formula; space group; system; functional; remark; result; expt.
Zn2SSe; R3m, rhombohedral; -; HSE06@PBE; -; theoretical band gap 2.60 eV; -
H2FeO2; -; Mn_{Fe} center in a sheet, 1 in 7; r2SCAN meta-GGA; doubtful: two programs disagree under PBEsol; electron affinity 1.15 eV; -
MgSnO2; Pm; neutral O vacancy (site 5 of 6), 24-atom cell, from the pure elements; rev-vdW-DF2; -; defect formation energy 5.26 eV; -
Mg2ZnO3(100) surface; P21/m, monoclinic; 15.3 Å film; DFT-LDA; -; surface energy 3.01 J/m2; -
CoAg; P-6m2; (11-20) surface, 6.6 Å film; EAM (force field); -; surface energy 1.29 J/m2; -
orthorhombic BaH2(100) surface; -; 9.9 Å film; vdW-DF-cx; -; theoretical band gap 2.88 eV; -
SnWO4(110) surface; I41md, tetragonal; 4.8 Å film; r²SCAN+D3(BJ); -; theoretical smallest direct gap 3.774 eV; bulk SnWO4 (β, P213): band gap = 2.7 eV (approximate)
NiPdGe; P-62m; -; DFT (PBEsol); -; "density 9.948 g/cm³; mean distance to the nearest neighbour 2.478 Å; lattice constant a 6.843 Å; lattice constant c 2.936 Å; mean distance from Ni to its 13 nearest neighbours 2.716 Å"; NiPdGe (PbFCl type, P4/nmm): density = 9.74 g/cm³ (X-ray density, X-ray diffraction)
Ti3Pt3Ge2Si; P3m1, trigonal; -; DFT (PBE); -; mean electron mass 0.56 m_e; -
SrCaTi2O6(100) surface; I-42m, tetragonal; 10.8 Å film; DFT (PBE); -; theoretical band gap 2.62 eV; -
Bi3Te2Se; P3m1, trigonal; neutral Se_{Bi} center (site 6 of 6), 36-atom cell; PBE+D3(BJ); -; "mean outward shift of the defect site's first shell of neighbours -0.031 Å; largest shift of a host atom 0.056 Å"; -
tetragonal MgF2; -; S_{F} center, 1 in 16; r2SCAN meta-GGA; -; substitution energy 6.99 eV; -
HfRh3(111) surface; Pm-3m, cubic; 6.8 Å film; AM05; doubtful: it includes the strain energy of another functional's geometry; surface energy 2.54 J/m2; -
CaRh2; Fd-3m; neutral Rh vacancy, 24-atom cell; r2SCAN meta-GGA; -; "mean outward shift of the defect site's first shell of neighbours 0.040 Å; largest shift of a host atom 0.077 Å"; -
SnGeO4(100) surface; P-421m, tetragonal; 6.9 Å film; r2SCAN meta-GGA; -; electron affinity 6.13 eV; -
CSi3; R3m, rhombohedral; -; DFT (PBE); doubtful; density of states within about 0.4 eV of the Fermi level 0.207 states/eV per atom; -
hexagonal WSi2; P6422; (0001) surface, 11.1 Å film; HSE06 hybrid DFT; -; work function 4.40 eV; WSi2 (I4/mmm): work function = 4.62 eV
Ti4AlSi3; Pm; -; SevenNet-0 (machine-learned potential); -; bulk modulus 130 GPa; -
PtCu3(100) surface; P2/m, monoclinic; 8.4 Å film; DFT-LDA; -; "mean distance to the nearest neighbour 2.440 Å; distance between the film's outermost nuclei 6.987 Å; shortest distance between two atoms 2.384 Å"; -
ScAu2(001) surface; I4/mmm, tetragonal; 13.2 Å film; WC; -; work function 4.45 eV; -
V4C3N; Pm-3m, cubic; -; DFT (PBEsol); -; lattice constant a 4.104 Å; -
Mg3TeSe2; Cmc21, orthorhombic; -; DFT (PBEsol); -; energy of formation -1.08 eV/atom; -
Ta2O5; Cmmm; -; DFT (PBEsol); -; "theoretical widest gap near the Fermi level 2.104 eV; theoretical gap between filled and empty levels 2.104 eV"; Ta2O5 (phase not stated): band gap = 4.0 eV (n-type)
monoclinic Ga2S3(010) surface; Cc, monoclinic; 9.6 Å film; DFT (PBE); -; ionization energy 5.97 eV; -
TaW3C4; Pm-3m; -; DFT (PBEsol); -; "density 15.56 g/cm³; mean distance to the nearest neighbour 2.183 Å; lattice constant a 4.367 Å; mean distance from Ta to its 6 nearest neighbours 2.183 Å; mean distance from W to its 6 nearest neighbours 2.183 Å"; -
Ti4CrFe2Ni; R3m; -; PET-OMat-S (machine-learned potential); -; bulk modulus 168 GPa; -
C40 VSi2(0001) surface; P6422, hexagonal; 10.6 Å film; DFT (PBE); -; "density of states within about 0.2 eV of the Fermi level 0.611 states/eV per atom; spin polarisation near the Fermi level -7.15 %; largest spin moment on one atom 1.050 μB"; -
LiCu3Al4O8; C2, monoclinic; Zn_{Al} center (site 1 of 3), 1 in 8; DFT (PBEsol); -; "lattice constant a 7.566 Å; lattice constant b 7.492 Å; lattice constant c 6.380 Å; mean distance from the doped site to its 4 nearest neighbours 1.990 Å; change in volume per atom 0.358 %"; -
cubic MnZrF6; -; neutral H_{i} center, 32-atom cell; DFT (PBEsol); -; "net spin moment of the cell 21 μB; largest spin moment on one atom 4.570 μB"; -
ScTaPb4; F222, orthorhombic; -; DFT-LDA; -; density of states within about 0.4 eV of the Fermi level 0.604 states/eV per atom; -
wurtzite AlN(10-10) surface; -; 5.4 Å film; DFT (PBE); -; theoretical smallest direct gap 2.623 eV; bulk AlN (wurtzite, P63mc): band gap = 6.2 eV (298 K)
NbWCr2N2; P4mm, tetragonal; -; DFT-LDA; -; theoretical band gap 0.00 eV; -